Computed values

CuIn3As2S2 (#115) was studied in HSE12s, where its bulk modulus B0 equals 62 GPa.
Within PBEsol, Sr2CaTe3 (P-3m1) is found to have a bulk modulus B0 of 37 GPa.